{"formula": "MgCd3S3Se", "sg": "P3m1", "case": "at 3 GPa", "xc": "HSE03", "lowest optical phonon at the zone centre (negative if imaginary) [cm⁻¹]": 30.90}
{"formula": "HgLaSi", "sg": "I4₁md", "xc": "GGA-PBEsol", "lowest optical phonon at the zone centre (negative if imaginary) [cm⁻¹]": 23.60}
{"formula": "GeNi₃", "sg": "P6₃/mmc", "case": "-1.2% uniaxial strain parallel to [11̄00]", "xc": "r²SCAN", "lowest optical phonon at the zone centre (negative if imaginary) [cm⁻¹]": 51.78}
{"formula": "Ge₃PbSi₃Sn", "sg": "Pm", "case": "under biaxial strain of +1.6% in the (001) plane, other dimensions fixed", "xc": "r²SCAN", "lowest optical phonon at the zone centre (negative if imaginary) [cm⁻¹]": 45.19}